- Li₂TlI₃ (lithium thallium iodide) [No. 115], under 1 GPa: DFT-PBEsol (remark: without LO-TO splitting) top optical phonon 383 cm⁻¹
- YScO3 [R3c]: PET-OMAD-S (machine-learned potential) (remark: without LO-TO splitting) top optical phonon 634 cm⁻¹
- trichromium silicide [No. 223], biaxially strained by -2% in the (111) plane: PET-OMAD-S (machine-learned potential) (remark: without LO-TO splitting) top optical phonon 478 cm⁻¹
- Au₃PSSe₃ [No. 8]: DFT-PBEsol (remark: without LO-TO splitting) top optical phonon 416 cm⁻¹
- Hg₄SeTe₃ [No. 121]: PET-OMAD-S (machine-learned potential) (remark: without LO-TO splitting) top optical phonon 156 cm⁻¹
- InGa₄As₅ (indium gallium arsenide) [No. 160]: GFN1-xTB (tight binding) (remark: without LO-TO splitting) top optical phonon 256 cm⁻¹
- Ba2SrSc [F-43m]: DFT-PBEsol (remark: without LO-TO splitting) top optical phonon 112 cm⁻¹
- Ga₃AlN₃P [No. 156]: PET-OMat-S (machine-learned potential) (remark: without LO-TO splitting) top optical phonon 707 cm⁻¹